Simulation summary

| Crystal | Space group | Theory | Result | experiment |
|---|---|---|---|---|
| SnCa₃S₄ | #47 | DFT-HSE06 | formation energy -1.82 eV/atom | - |
| ScSeCl | #59 | the Bethe-Salpeter equation (on r²SCAN's bands) | Bethe-Salpeter binding energy Eb of the first singlet exciton 0.288 eV | - |
| 1T-Nb₂CS₂ | - | r²SCAN+rVV10 | theoretical E_gap 0.00 eV | Nb2CS2 (MXene): band gap 0 eV (a metal, no gap) |
| SnCaSb₂ | #123 | DFT-PBEsol | formation energy -0.32 eV/atom | - |